First-principles data

Compound	Space group	System	Functional	Volume [Å³/atom]
FeMgO2	No. 166	+3% strain applied along the [1-100] axis	PBE	9.9
AlGaIn2P4	No. 82	(100) biaxial strain, ε = +1%	PBEsol	22.9